Calculated properties

## Al4P3As (010) surface (Cm), 3.9 Å film
PBE results
ionization energy: 5.93 eV

## B2 FeCo (110) surface, 7.9 Å film
MEAM (force field) results
surface energy: 2.46 J m-2

## Sn3S5Se (R3), atomically thin sheet, 3 layers
PBE+D3(BJ) results
avg. NN distance r_NN: 2.595 Å
vertical distance between the top and bottom atoms: 14.93 Å
average interlayer spacing: 5.904 Å

## InGaS2, sheet
HSE06@PBE results
computed largest eigenvalue gap in the neighborhood of the Fermi level: 2.740 eV
computed energy gap between occupied and unoccupied states: 2.740 eV

## MnP-type platinum monosilicide (010) surface, 5.5 Å film
PBE results
surface energy: 1.39 J m-2

## SnSi5Ge5C (Pm)
PBEsol results
volumetric mass density: 4.346 g/cc
avg. NN distance r_NN: 2.259 Å
cell length a: 6.659 Å
b-axis lattice constant: 3.822 Å
lattice parameter c: 9.525 Å
β angle of the conventional unit cell: 90.20 deg

## GaAl2InAs3Sb (Cm)
PBE0@PBE results
computed energy gap: 1.86 eV

## WTaTi2N4 (P3m1), C_N (next to 3 Ti and 3 W), 1 in 16
WC results
DOS within ~0.4 eV of E_F: 0.419 states/eV per atom

## Ag4Br3Cl (P-43m)
r2SCAN results
volumetric mass density: 4.971 g/cc
avg. NN distance r_NN: 2.638 Å
cell length a: 6.180 Å
average nearest-neighbor distance around Br (CN = 4): 2.702 Å
average nearest-neighbor distance around Cl (CN = 4): 2.600 Å

## Al2B3As5 (Cm), S substituting for As (site 4 of 5), 1 in 15
PBE+D3(BJ) results
remark: doubtful: it includes the strain energy of another functional's geometry
substitution energy: 0.86 eV

## zincblende SiGe (110) surface, 11.9 Å film, hydrogen-capped
GLLB-SC results
computed energy gap: 1.61 eV
experiment: Si0.5Ge0.5 (alloy, amorphous): optical gap 1.43 eV (film, hydrogenated a-Si,Ge:H, about 50 at.% Ge, magnetron sputtered, Tauc plot)

## AlCuNi (I4mm)
LDA results
remark: doubtful: it includes the strain energy of another functional's geometry
formation enthalpy: -0.35 eV/atom

## GeSb2Te4 (GST-124) (R3m), atomically thin sheet, 1 layer
LDA results
cleavage energy: 0.34 J m-2

## SnPt2S2Te2Se2, sheet
PBEsol results
formation enthalpy: -0.34 eV/atom

## Ca2BaAs2 (100) surface (Cmc21), 4.6 Å film
HSE06@PBE results
ionization energy: 3.45 eV

## rutile germanium(IV) oxide, N_O, under -2% of biaxial strain in the (001) plane, 1 in 16
HSE06@PBE results
computed energy gap between occupied and unoccupied states: 2.742 eV
net μ_spin per cell: 1 μ_B
highest spin moment of any atom: 0.299 μ_B

## Pt2MoSi3 (Pmc21), Pd_Pt (5-fold site), 25% Pd
vdW-DF results
DOS within ~0.4 eV of E_F: 0.218 states/eV per atom

## Ti5CN4 (C2/m), V_N^× (site 1 of 2), 30-atom cell
PBEsol results
DOS within ~0.4 eV of E_F: 0.360 states/eV per atom

## tetragonal chromium monoboride (110) surface, 5.1 Å film
LDA results
DOS within ~0.4 eV of E_F: 0.744 states/eV per atom

## NbP (niobium monophosphide) (P-6m2), V_P^×, 36-atom cell
WC results
remark: doubtful: the average over energy may be far from the value at the Fermi level itself, and can even change the other way
DOS within ~0.4 eV of E_F: 0.365 states/eV per atom

## AlGaScY2N5 (Cm)
PET-MAD-S 1.6 (machine-learned potential) results
transverse wave speed c_T in a polycrystalline solid: 3.355 km/s
Debye temperature derived from elastic moduli: 491.7 K

## Pt2GeSi (100) surface (Pmn21), 5.4 Å film
PBE results
work function: 4.74 eV

## Al2Sc2YN5 (C2/m)
PBE results
mean atomic volume: 11.1 Å3/atom

## NiBaS2 (P4/nmm), Al_Ni, 12.5% Al
PBE results
DOS within ~0.4 eV of E_F: 0.510 states/eV per atom

## CdI2-type hafnium(IV) selenide
r2SCAN results
computed energy gap: 0.58 eV
experiment: band gap 1.13 eV (n-type)

## CuI (P3m1), sheet, 2 layers
LDA results
EA: 3.27 eV
experiment: CuI (F-43m): electron affinity 3 eV

## monoclinic gallium sesquioxide
HSE06@PBE results
computed energy gap: 4.01 eV
experiment: band gap 4.8 eV (approximate)

## Tl3NSeS2 (Cm)
LDA results
formation enthalpy: -0.03 eV/atom

## Al3InN4 (P-43m)
PET-OMat-S (machine-learned potential) results
incompressibility: 172 GPa

## rocksalt indium(II) selenide (110) surface, 8.4 Å film
PW91 results
DOS within ~0.2 eV of E_F: 0.203 states/eV per atom

## Sn2CoFe (P6/mmm)
MACE-MPA-0 (machine-learned potential) results
mean atomic volume: 17.4 Å3/atom

## TiAl2 (I41/amd), (001) surface, 18.2 Å film
r2SCAN+rVV10 results
DOS within ~0.2 eV of E_F: 0.425 states/eV per atom